When Cd(BH4)2 (P42nm) is calculated with r2SCAN, the powder d_eff is 0.95 pm/V, the largest nonlinear optical coefficient d with fundamental and second harmonic polarised in the same direction is 2.33 pm/V and the Miller's delta is 0.124 pm/V. When Ag2SiTe3 (Cmc21) is calculated with r2SCAN, the powder d_eff is 123 pm/V, the largest nonlinear optical coefficient d with fundamental and second harmonic polarised in the same direction is 248 pm/V and the Miller's delta is 0.160 pm/V.